Simulation summary

- IrMnRhTa (I-4m2), neutral Mn-site vacancy (V_Mn), 32-atom supercell: PBEsol+DMFT largest local d moment surviving at long times in the paramagnet 3.477 Bohr magnetons, maximum equal-time d-shell moment 3.665 Bohr magnetons
- CdCo3N (Pm-3m): PBEsol+DMFT largest local d moment surviving at long times in the paramagnet 0.723 Bohr magnetons, maximum equal-time d-shell moment 1.525 Bohr magnetons
- Ag2Cr2MnS6 (C2/m), (010) slab, 10.2 Å thick: PBEsol+DMFT largest local d moment surviving at long times in the paramagnet 3.283 Bohr magnetons, maximum equal-time d-shell moment 3.491 Bohr magnetons
- AlNi4, (001)-oriented slab, approximately 7 Å thick, with In on the outermost Al sites: PBEsol+DMFT largest local d moment surviving at long times in the paramagnet 0.295 Bohr magnetons, maximum equal-time d-shell moment 1.004 Bohr magnetons, quasiparticle mass enhancement factor m*/m_b 2.045
- Ta2NbCr5N4 (P4mm): PBEsol+DMFT largest local d moment surviving at long times in the paramagnet 2.031 Bohr magnetons, maximum equal-time d-shell moment 2.643 Bohr magnetons
- Mg4NiO5 (C2/m), (100) slab, 8.6 Å thick: PBEsol+DMFT largest local d moment surviving at long times in the paramagnet 1.856 Bohr magnetons, maximum equal-time d-shell moment 1.893 Bohr magnetons
- FeB-type manganese monoboride (Pnma): PBEsol+DMFT largest local d moment surviving at long times in the paramagnet 1.134 Bohr magnetons, maximum equal-time d-shell moment 2.170 Bohr magnetons, quasiparticle mass enhancement factor m*/m_b 2.833
- MnFe3Co2 (Cmmm): PBEsol+DMFT largest local d moment surviving at long times in the paramagnet 3.146 Bohr magnetons, maximum equal-time d-shell moment 3.410 Bohr magnetons
- FeCo2Ga4 (I4/mmm), neutral Co-on-Fe antisite, 28-atom cell: PBEsol+DMFT largest local d moment surviving at long times in the paramagnet 0.516 Bohr magnetons, maximum equal-time d-shell moment 1.796 Bohr magnetons
- BaPPd (P-6m2): PBEsol+DMFT largest local d moment surviving at long times in the paramagnet 0.024 Bohr magnetons, maximum equal-time d-shell moment 0.667 Bohr magnetons, quasiparticle mass enhancement factor m*/m_b 1.018
- MnFe2Pd4Ni5 (P4/mmm): PBEsol+DMFT largest local d moment surviving at long times in the paramagnet 3.582 Bohr magnetons, maximum equal-time d-shell moment 3.739 Bohr magnetons
- Sc8C3O (R-3m), Mo substituting for Sc (next to 3 C), 1 in 16: PBEsol+DMFT largest local d moment surviving at long times in the paramagnet 0.152 Bohr magnetons, maximum equal-time d-shell moment 1.776 Bohr magnetons
- CuSiO3 (Pmma), Se substituting for O (2-fold site), 1 in 18: PBEsol+DMFT (remark: not the ground state) largest local d moment surviving at long times in the paramagnet 0.866 Bohr magnetons, maximum equal-time d-shell moment 0.942 Bohr magnetons
- LuO3V perovskite: PBEsol+DMFT largest local d moment surviving at long times in the paramagnet 1.919 Bohr magnetons, maximum equal-time d-shell moment 2.137 Bohr magnetons
- FeGaGe (Fddd): PBEsol+DMFT largest local d moment surviving at long times in the paramagnet 0.904 Bohr magnetons, maximum equal-time d-shell moment 1.885 Bohr magnetons, quasiparticle mass enhancement factor m*/m_b 2.557
- Heusler AlCo2Nb: PBEsol+DMFT largest local d moment surviving at long times in the paramagnet 0.575 Bohr magnetons, maximum equal-time d-shell moment 1.709 Bohr magnetons